{"compound": "tetragonal ordered Ga0.75Al0.25Sb0.5As0.5", "space_group": "P-4m2", "method": "DFT-r2SCAN", "remark": "doubtful", "electron effective mass m* [m0]": 0.06}
{"compound": "monoclinic ordered In0.5Al0.5Se", "space_group": "Cm", "method": "PBE+D3(BJ)", "lattice parameter a [Å]": 11.37, "unit-cell parameter b [Å]": 3.941, "length of lattice vector c [Å]": 13.63, "ρ [g/cm3]": 5.215, "mean nearest-neighbour (NN) spacing [Å]": 2.567, "β (conventional cell) [°]": 110.3}
{"compound": "tetragonal Cr1 N2 Ti1", "space_group": "P4/mmm", "system": "in the unit cell of CrZrN2", "method": "DFT-PBE", "mean nearest-neighbour (NN) spacing [Å]": 2.203, "Ti-site bond length averaged over the 6 nearest neighbours [Å]": 2.217}
{"compound": "monoclinic Mo3 Re1 S4 Se4", "space_group": "Pm", "method": "DFT-PBE", "remark": "doubtful: it includes the strain energy of another functional's geometry", "formation energy [eV per atom]": -0.62}